Calculated properties

Cs₆BiSbTe₆ (R3m) by WC (remark: doubtful: it includes the strain energy of another functional's geometry) => Cs₃SbTe₃–Cs₃BiTe₃ mixing energy (R3m endmembers as reference) 0.691 meV/atom